DFT results

r2SCAN+rVV10 predicts that a freestanding (110)-oriented rutile TiO₂ (P42/mnm) film 4 cation layers thick (2×1 cell, with 1 × (3 O replaced by 2 N) on each face per 38 Å² cell) (remark: not checked against measurements) has a mean bond length of N bound to 3 cations (at the surface) of 1.90 Å, a mean Bader charge of N bound to 3 cations (at the surface) of -1.26 e, a mean bond length of O bound to 2 cations (at the surface) of 1.82 Å, a mean Bader charge of O bound to 2 cations (at the surface) of -1.04 e, a mean bond length of O bound to 3 cations (at the surface) of 1.98 Å and a mean Bader charge of O bound to 3 cations (at the surface) of -1.25 e.